Simulation summary

| Compound | Symmetry | Case | Theory | Remark | Cleavage energy [J/m²] |
|---|---|---|---|---|---|
| rucklidgeite (PbBi2Te4) | R-3m | nanosheet, 1L nanosheet | optB88-vdW | - | 0.37 |
| C (carbon) | Fmmm | nanosheet, N = 4 layers | DFT-LDA | doubtful: the reference from which the result counts may be unsound | 0.13 |
| epsilon-gallium(II) selenide | - | nanosheet, 1L nanosheet | DFT-LDA | - | 0.15 |
| InGaSSe | P6_3mc | nanosheet, N = 2 layers | MACE-MPA-0+D3(BJ) (machine-learned potential) | - | 0.32 |
| GeTiO3 | R-3 | nanosheet, 1L nanosheet | DFT-LDA | - | 0.21 |
| ScHO2 | Cmc2_1 | nanosheet, 1L nanosheet | rev-vdW-DF2 | - | 0.79 |
| AsPTe3 | C2/m | nanosheet, N = 2 layers | PET-OMAD-S+D3(BJ) (machine-learned potential) | - | 0.93 |
| Sb4SSe2Te3 | Cm | nanosheet, 1L nanosheet | PET-OMat-S+D3(BJ) (machine-learned potential) | - | 0.41 |